Calculated properties

(101)-oriented La2PdGa10 surface (space group I4/mmm), 8.6 Å thick by PBEsol -> average DOS within approximately ±0.2 eV of the Fermi level 0.404 states/eV per atom
(111)-oriented Cs2BiF6 surface (space group Fm-3m), 21.5 Å thick by LDA (remark: doubtful: the average over energy may be far from the value at the Fermi level itself, and can even change the other way) -> average DOS within approximately ±0.2 eV of the Fermi level 0.544 states/eV per atom
U3Si (space group I4/mcm) by PBEsol -> average DOS within approximately ±0.2 eV of the Fermi level 2.097 states/eV per atom
(11-20)-oriented Zr2Pd3NiAl2 surface (space group P3m1), 10.5 Å thick by PBEsol -> average DOS within approximately ±0.2 eV of the Fermi level 0.681 states/eV per atom
VMo2 (space group P2_1/m) by LDA -> average DOS within approximately ±0.2 eV of the Fermi level 0.624 states/eV per atom
(100)-oriented TaPt surface (space group Pmma), 11.5 Å thick by r2SCAN+rVV10 -> average DOS within approximately ±0.2 eV of the Fermi level 0.890 states/eV per atom
ZrNb2N (space group P4/nmm) by r²SCAN -> average DOS within approximately ±0.2 eV of the Fermi level 0.679 states/eV per atom
C54 TiGe2 by optB88-vdW -> average DOS within approximately ±0.2 eV of the Fermi level 0.386 states/eV per atom
RuPdGa2, film, in (110) orientation,, approximately 9 Å thick, with Sn on the outermost Ga sites by rev-vdW-DF2 -> average DOS within approximately ±0.2 eV of the Fermi level 0.444 states/eV per atom
(100)-oriented HfCuSi2 surface (space group P4/nmm), 7.3 Å thick by HSE06 -> average DOS within approximately ±0.2 eV of the Fermi level 0.404 states/eV per atom
Ag3CuAl2, (110) film, about 9 Å thick (on the ordered crystal's own axes) by HISS (remark: doubtful) -> average DOS within approximately ±0.2 eV of the Fermi level 0.236 states/eV per atom
(10-10)-oriented Pt3Pd surface (space group P6_3/mmc), 9.4 Å thick by r²SCAN (remark: doubtful) -> average DOS within approximately ±0.2 eV of the Fermi level 1.115 states/eV per atom